Ru2AgBa3O9 (space group P-3m1)
functional: DFT-r2SCAN
ΔHf: -1.90 eV/atom

CaSrSi3 (space group Cmcm)
functional: DFT-r2SCAN
ΔHf: -0.48 eV/atom